Simulation summary

crystal & symmetry & functional & result \\
\hline
Na2BiInSe4 & P2/m & r2SCAN+rVV10 & quadrupole coupling size (In) 13.9 MHz; highest NQR line (In) 2.20 MHz \\
KNaNdTaO$_5$ & P4/nmm & r2SCAN & field gradient Vzz (K) 1.88 ×10²¹ V/m²; field gradient's asymmetry (K) 0.00; quadrupole coupling size (K) 2.74 MHz; highest NQR line (K) 1.37 MHz; field gradient Vzz (Na) 0.68 ×10²¹ V/m²; field gradient's asymmetry (Na) 0.00 \\
DyZn3 & Pnma & r2SCAN & shear modulus 44.7 GPa; Young's modulus 113 GPa; Poisson ratio 0.27; density 8.34 g/cm³; hydrostatic bulk modulus 82.3 GPa; universal anisotropy index 0.44 \\
LaFeO$_4$ & I4$_1$/amd & r2SCAN+U & field gradient Vzz (La) -9.95 ×10²¹ V/m²; field gradient's asymmetry (La) 0.00; quadrupole coupling size (La) 49.6 MHz; highest NQR line (La) 10.6 MHz; field gradient Vzz (Fe) -1.65 ×10²¹ V/m²; field gradient's asymmetry (Fe) 0.00 \\
Cu$_4$ZnIn & F-43m & r2SCAN & field gradient Vzz (Cu) -7.17 ×10²¹ V/m²; field gradient's asymmetry (Cu) 0.00; quadrupole coupling size (Cu) 38.2 MHz; highest NQR line (Cu) 19.1 MHz; field gradient Vzz (Zn) 0.00 ×10²¹ V/m²; field gradient Vzz (In) 0.00 ×10²¹ V/m² \\
Rh$_4$Sn$_3$As & Pm & r2SCAN & states at the Fermi level 0.48 per eV per atom \\
Ca$_3$Ni$_2$V$_3$O$_{12}$ & I-42d & HSE06 & calculated band gap 1.99 eV \\
Ba$_4$AgZn$_3$ & Pmm2 & r2SCAN & colour CIELAB (L*) 81; colour CIELAB (a*) 0.00; colour CIELAB (b*) 14; colour CIELAB (C*) 14 \\